DFT results

According to rVV10, ordered Al0.5Ga0.5 (P4/mmm) (remark: doubtful: it includes the strain energy of another functional's geometry) has a ΔH_mix from the Fm-3m end members Al and Ga of 61.58 meV atom⁻¹.